{"formula": "W on In's site with added H near the interface of amorphous Al2O3 on amorphous In3GaZn2O8", "case": "2.5 Å into the amorphous In3GaZn2O8 from interface 1", "xc": "hybrid DFT (HSE06)", "remark": "one site in one model; includes a wider rearrangement of the stack; its depth differs with its charge; not checked against measurements", "hydrogen binding energy with respect to interstitial H 5.3 Å into amorphous In3GaZn2O8 (positive = bound), Fermi level at the valence-band maximum of amorphous In3GaZn2O8 [eV]": 0.10, "EB, positive when bound, relative to interstitial H 5.3 Å deep in amorphous In3GaZn2O8, EF at the centre of the amorphous In3GaZn2O8 gap [eV]": 0.10, "EB, positive when bound, relative to interstitial H 5.3 Å deep in amorphous In3GaZn2O8, EF = E_CBM of amorphous In3GaZn2O8 [eV]": 0.10}